Calculated properties

crystal	case	theory	remark	result
otherwise H-passivated Si(110) surface	reaction C2H2(g) → C2H2* (addition to dangling bonds; one C atom bonds to each site) at two top atoms that face each other across a trough (bare Ge and bare Ge), 1.25 nm² slab cell	transition-state theory on HSE06-D3(BJ)//r²SCAN+rVV10	r2SCAN+rVV10 missed its lab check on barriers; a lower path may exist	log rate (base 10, s⁻¹ per free site) with the gas at 1 Torr as the initial state, at 400 °C 4.6; log rate (base 10, s⁻¹ per free site) with the gas at 1 Torr as the initial state, at 600 °C 4.5; log rate (base 10, s⁻¹ per free site) with the gas at 1 Torr as the initial state, at 800 °C 4.6; log rate (base 10, s⁻¹ per free site) with the gas at 1 Torr as the initial state, at 1000 °C 4.6; log10(k/s⁻¹) from the adsorbed state at 400 °C 11.2
H-covered Ge(100)-(2×1) at 1 ML (one H per dimer atom)	reaction Ge-H* + ZrCl4 → Ge-Cl* + ZrHCl3 (ligand's swap with surface hydrogen), 1.28 nm² slab cell	transition-state theory on r²SCAN+rVV10	not checked against measurements; the products lie above the transition state	log rate (base 10, s⁻¹ per free site) with the gas at 1 Torr as the initial state, at 100 °C -8.5; log rate (base 10, s⁻¹ per free site) with the gas at 1 Torr as the initial state, at 200 °C -6.5; log rate (base 10, s⁻¹ per free site) with the gas at 1 Torr as the initial state, at 300 °C -5.2; log rate (base 10, s⁻¹ per free site) with the gas at 1 Torr as the initial state, at 400 °C -4.2; log10(k/s⁻¹) from the adsorbed state at 100 °C -4.0; log10(k/s⁻¹) from the adsorbed state at 200 °C -0.5
adsorbate-free GaN(10-10)	reaction NH2N(CH3)2(g) → NH2* + N(CH3)2* (dissociative adsorption; NH2 goes to the N atom and N(CH3)2 to the Ga atom) at two top atoms that face each other across a trough (bare Ga and bare N), 1.32 nm² slab cell	transition-state theory on r²SCAN+rVV10	this method missed its lab check on barriers	log rate (base 10, s⁻¹ per free site) with the gas at 1 Torr as the initial state, at 700 °C 0.0; log rate (base 10, s⁻¹ per free site) with the gas at 1 Torr as the initial state, at 900 °C 0.3; log rate (base 10, s⁻¹ per free site) with the gas at 1 Torr as the initial state, at 1100 °C 0.6; log10(k/s⁻¹) from the adsorbed state at 700 °C 2.0; log10(k/s⁻¹) from the adsorbed state at 900 °C 4.2; log10(k/s⁻¹) from the adsorbed state at 1100 °C 5.8
Si₃N₄ (amorphous, surface NH₂: 4.3 nm⁻², surface NH: 4.3 nm⁻²)	etch step (*N)SiF3 + HF(g) → *NH + SiF4(g) (HF breaking the last Si-N back bond, with a neighbouring group of the surface as the proton's relay; once the site has reacted with 2 HF), Si site, reactant r(Si-F) = 1.57, 1.58, 1.59 Å and r(Si-N) = 1.68 Å, rupture of the 1.68 Å bond, A_cell = 1.16 nm²	transition-state theory on rev-vdW-DF2//r²SCAN+rVV10	r2SCAN+rVV10 missed its lab check on barriers; a higher saddle may lie on the way; its edge-sharing tetrahedra may be unusually reactive; one patch of a glass that a learned potential made; one site of one small amorphous model; the reference surface relaxed to a lower form; the surface is metastable, as it has a lower form	log10 of the rate of passage through the TS in s⁻¹ per free site from the gas-phase reactant at 1 Torr and 250 °C 4.3; log10 of the rate of passage through the TS in s⁻¹ per free site from the gas-phase reactant at 1 Torr and 600 °C 3.3; log10(k/s⁻¹) for barrier crossing from the adsorbed state at 25 °C 3.2; log10(k/s⁻¹) for barrier crossing from the adsorbed state at 250 °C 6.8; log10(k/s⁻¹) for barrier crossing from the adsorbed state at 600 °C 8.8
amorphous SiO₂ surface with a coverage of 4.1 OH/nm²	etch step (*O)3SiF + Cl2(g) → (*O)2SiClF + *OCl (Cl2 breaking the Si-O back bond), at the silicon atom that originally has one 1.59 Å Si-F bond and 1.60, 1.63 and 1.63 Å Si-O bonds, losing the 1.63 Å bond, 1.45 nm² per cell	transition-state theory on rev-vdW-DF2//r²SCAN+rVV10	r2SCAN+rVV10 missed its lab check on barriers; a lower path may exist; a spin crossing wasn't calculated; its electronic state is in doubt; one patch of a glass that a learned potential made; one site of one small amorphous model; the reference surface relaxed to a lower form; the surface is metastable, as it has a lower form	log10 of the rate of passage through the TS in s⁻¹ per free site from the gas-phase reactant at 1 Torr and 25 °C -40.5; log10 of the rate of passage through the TS in s⁻¹ per free site from the gas-phase reactant at 1 Torr and 250 °C -21.8; log10 of the rate of passage through the TS in s⁻¹ per free site from the gas-phase reactant at 1 Torr and 600 °C -11.7; log10(k/s⁻¹) for barrier crossing from the adsorbed state at 25 °C -37.3; log10(k/s⁻¹) for barrier crossing from the adsorbed state at 250 °C -15.8; log10(k/s⁻¹) for barrier crossing from the adsorbed state at 600 °C -4.4
fluorinated α-phase Al₂O₃(0001) with 15.3 F per square nanometre	ligand transfer F* + SiH2Cl2 → Cl* + SiH2FCl, which hands Cl to a top Al atom (originally bonded to 3 O and 3 F), lateral cell area of 1.37 nm²	transition-state theory on rev-vdW-DF2//r²SCAN+rVV10	r2SCAN+rVV10 missed its lab check on barriers; a surface atom is also pulled from its site	lg(r/s⁻¹) per free surface site at 150 °C, starting from the gas at a pressure of 1 Torr -32.0; lg(r/s⁻¹) per free surface site at 250 °C, starting from the gas at a pressure of 1 Torr -25.6; lg(r/s⁻¹) per free surface site at 350 °C, starting from the gas at a pressure of 1 Torr -21.2; log10(k/s⁻¹) from the adsorbed state at 150 °C -23.4; log10(k/s⁻¹) from the adsorbed state at 250 °C -16.6; log10(k/s⁻¹) from the adsorbed state at 350 °C -12.0
Si(100)-2×1 with the dangling bond of every dimer atom saturated by one F	etch step (*Si)2SiF2 + Br2(g) → (*Si)SiBrF2 + *SiBr (Br2 breaking the Si-Si back bond; once the site has reacted with 1 F2), periodic slab with a lateral area of 1.18 nm²	transition-state theory on HSE06-D3(BJ)//r²SCAN+rVV10	r2SCAN+rVV10 missed its lab check on barriers; a lower path may exist	log10 of the rate of passage through the TS in s⁻¹ per free site from the gas-phase reactant at 1 Torr and 25 °C -8.5; log10 of the rate of passage through the TS in s⁻¹ per free site from the gas-phase reactant at 1 Torr and 250 °C -4.0; log10 of the rate of passage through the TS in s⁻¹ per free site from the gas-phase reactant at 1 Torr and 600 °C -1.5; log10(k/s⁻¹) for barrier crossing from the adsorbed state at 25 °C -2.2; log10(k/s⁻¹) for barrier crossing from the adsorbed state at 250 °C 3.9; log10(k/s⁻¹) for barrier crossing from the adsorbed state at 600 °C 7.2
GaAs (111)B (clean, 2x2 reconstruction)	reaction GaCl3(g) → GaCl2* + Cl* (dissociative adsorption) at two atoms of one trimer (bare As and bare As), 1.66 nm² slab cell	transition-state theory on rev-vdW-DF2//r²SCAN+rVV10	r2SCAN+rVV10 missed its lab check on barriers	log rate (base 10, s⁻¹ per free site) with the gas at 1 Torr as the initial state, at 400 °C -0.7; log rate (base 10, s⁻¹ per free site) with the gas at 1 Torr as the initial state, at 550 °C -0.2; log rate (base 10, s⁻¹ per free site) with the gas at 1 Torr as the initial state, at 700 °C 0.2; log10(k/s⁻¹) from the adsorbed state at 400 °C 5.2; log10(k/s⁻¹) from the adsorbed state at 550 °C 6.6; log10(k/s⁻¹) from the adsorbed state at 700 °C 7.6
hydroxylated HfO₂(-111) of the monoclinic phase, with 2.3 terminal and 2.3 bridging OH groups per nm²	reaction O-H* + SiMeCl3 → O-SiMeCl2* + HCl (first ligand exchange), periodic cell with a 1.31 nm² cross section	transition-state theory on r²SCAN+rVV10	this method missed its lab check on barriers; a lower path may exist	lg(r/s⁻¹) per vacant site for reaction from the gas phase at 300 °C and 1 Torr 1.9; lg(r/s⁻¹) per vacant site for reaction from the gas phase at 400 °C and 1 Torr 1.7; log₁₀(k/s⁻¹) from the initial state at 100 °C 4.1; log₁₀(k/s⁻¹) from the initial state at 200 °C 5.8; log₁₀(k/s⁻¹) from the initial state at 300 °C 7.0; log₁₀(k/s⁻¹) from the initial state at 400 °C 7.8
adsorbate-free InP(111)A in its (2×2) phase	reaction CCl4(g) → CCl3* + Cl* (dissociative adsorption; CCl3 goes to the P atom and Cl to the In atom) at two bonded surface atoms (bare In and bare P), 1.80 nm² slab cell	transition-state theory on r²SCAN+rVV10	this method missed its lab check on barriers	log rate (base 10, s⁻¹ per free site) with the gas at 1 Torr as the initial state, at 400 °C 2.2; log rate (base 10, s⁻¹ per free site) with the gas at 1 Torr as the initial state, at 550 °C 2.4; log rate (base 10, s⁻¹ per free site) with the gas at 1 Torr as the initial state, at 700 °C 2.5; log10(k/s⁻¹) from the adsorbed state at 400 °C 9.5; log10(k/s⁻¹) from the adsorbed state at 550 °C 10.2; log10(k/s⁻¹) from the adsorbed state at 700 °C 10.6
otherwise H-terminated diamond (111) surface	reaction NH3(g) → NH2* + H* (dissociative adsorption) at two neighbouring top atoms (bare C and bare C), 0.88 nm² slab cell	transition-state theory on r²SCAN+rVV10	this method missed its lab check on barriers; a spin crossing wasn't calculated; a structure isn't fully relaxed; its electronic state is in doubt	log rate (base 10, s⁻¹ per free site) with the gas at 1 Torr as the initial state, at 700 °C 2.3; log rate (base 10, s⁻¹ per free site) with the gas at 1 Torr as the initial state, at 900 °C 2.6; log rate (base 10, s⁻¹ per free site) with the gas at 1 Torr as the initial state, at 1100 °C 2.9
Cl-covered Ge(001)-2×1	reaction H(g) + Cl* → HCl(g) (abstraction by a radical) at a surface Sn atom next to Ge, 2.56 nm² cell	transition-state theory on HSE06-D3(BJ)//r²SCAN+rVV10 with a CCSD(T) cluster correction	r2SCAN+rVV10 missed its lab check on barriers	log rate (base 10, s⁻¹ per free site) with the gas at 1 Torr as the initial state, at 300 °C 5.1; log rate (base 10, s⁻¹ per free site) with the gas at 1 Torr as the initial state, at 400 °C 5.3; log rate (base 10, s⁻¹ per free site) with the gas at 1 Torr as the initial state, at 500 °C 5.4